Simulation summary

rhombohedral W7Cr6 (10-11) (space group R-3m) (12.4 Å thick layer) was studied in GGA-PBEsol, where its surface energy equals 3.59 J/m². hexagonal Sc2InSe (11-20) (space group P6_3/mmc) (7.3 Å thick layer) was studied in GGA-PBEsol, where its surface energy equals 1.05 J/m².